{"compound": "tetragonal ordered CsAl₀.₅Ga₀.₅F₄", "space_group": "I4/mmm, no. 139", "method": "r²SCAN+D4", "remark": "doubtful: the cell and its end members may not have kept one structure", "alloy formation enthalpy from the P4/mmm parent compounds CsAlF₄ and CsGaF₄ [meV per atom]": 0.752}